Simulation summary

Calculations on Sn₃ZnO₄ (space group Pm) with r2SCAN+rVV10 yield an enthalpy of formation of -1.3 eV per atom.